Simulation summary

| Compound | Symmetry | Case | Theory | Result |
|---|---|---|---|---|
| SrRh₂P₂ | #139 | compare: structure | BEEF-vdW | formation energy calculated with the BEEF-vdW functional -0.922 eV atom⁻¹; formation energy uncertainty from the BEEF-vdW ensemble 0.083 eV atom⁻¹; ensemble standard deviation of the energy relative to the lower-energy structure reported in its trial 20 meV atom⁻¹; ensemble probability of being more stable than the lower-energy structure reported in its trial 2 % |
| Al₃B₄N | #8 | compare: elements | BEEF-vdW | formation energy calculated with the BEEF-vdW functional -0.284 eV atom⁻¹; formation energy uncertainty from the BEEF-vdW ensemble 0.122 eV atom⁻¹ |
| BaRuBH | #129 | compare: mixture | BEEF-vdW | formation energy calculated with the BEEF-vdW functional -0.353 eV atom⁻¹; formation energy uncertainty from the BEEF-vdW ensemble 0.113 eV atom⁻¹; ensemble error estimate for the energy with respect to the mixture of competing phases 8 meV atom⁻¹; ensemble fraction with E < E(competing-phase mixture) 0.0 % |
| LiIrSi₄ | #140 | compare: mixture | BEEF-vdW | formation energy calculated with the BEEF-vdW functional -0.312 eV atom⁻¹; formation energy uncertainty from the BEEF-vdW ensemble 0.141 eV atom⁻¹; ensemble error estimate for the energy with respect to the mixture of competing phases 81 meV atom⁻¹; ensemble fraction with E < E(competing-phase mixture) 34 % |
| IrSb | #194 | compare: mixture | BEEF-vdW | formation energy calculated with the BEEF-vdW functional -0.137 eV atom⁻¹; formation energy uncertainty from the BEEF-vdW ensemble 0.089 eV atom⁻¹; ensemble error estimate for the energy with respect to the mixture of competing phases 36 meV atom⁻¹; ensemble fraction with E < E(competing-phase mixture) 0.0 % |
| Mg₃CuZn₅ | #164 | compare: elements | BEEF-vdW | formation energy calculated with the BEEF-vdW functional -0.142 eV atom⁻¹; formation energy uncertainty from the BEEF-vdW ensemble 0.025 eV atom⁻¹ |
| LiY₂Si₂ | #127 | compare: mixture | BEEF-vdW | formation energy calculated with the BEEF-vdW functional -0.646 eV atom⁻¹; formation energy uncertainty from the BEEF-vdW ensemble 0.096 eV atom⁻¹; ensemble error estimate for the energy with respect to the mixture of competing phases 10 meV atom⁻¹; ensemble fraction with E < E(competing-phase mixture) 0.0 % |